DFT results

NiNaCl3 (R-3, rhombohedral) by PBEsol+U+SOC (remark: doubtful) → electron effective mass 5.25 m_0